Q: What does ωB97X-D3(BJ) give for gaseous GeH3(OiPr) (name: isopropoxygermane)?
A: The shortest Ge-H distance (center to ligand) is 1.532 Å, the longest Ge-H distance (center to ligand) is 1.542 Å, the Ge-O distance is 1.778 Å, the smallest H-Ge-H angle is 110 degrees, the largest H-Ge-H angle is 112 degrees and the smallest H-Ge-O angle is 105 degrees.

Task: estimate the ωB97X-D3(BJ) result for gaseous GeH(SiH3)⁺ (doublet, rearranged, cation of: hydrido(silyl)germanium).
Answer: shortest Ge-H distance 1.989 Å and Ge-Si distance 2.677 Å

Task: estimate the ωB97X-D3(BJ) result for gaseous GeH2(NHMe2)⁻ (doublet, in loosely held pieces, anion of: (dimethylamine)dihydridogermanium).
Answer: shortest Ge-H distance 1.620 Å and Ge-N distance 3.872 Å

Q: What does ωB97X-D3(BJ) give for gaseous GeH2(NMe3)⁻ (doublet, in loosely held pieces, anion of: dihydrido(trimethylamine)germanium)?
A: The shortest Ge-H distance is 1.619 Å and the Ge-N distance is 4.915 Å.

Task: estimate the ωB97X-D3(BJ) result for gaseous GeH2(SMe2)⁻ (doublet, in loosely held pieces, anion of: (dimethyl sulfide)dihydridogermanium).
Answer: shortest Ge-H distance 1.616 Å and Ge-S distance 5.061 Å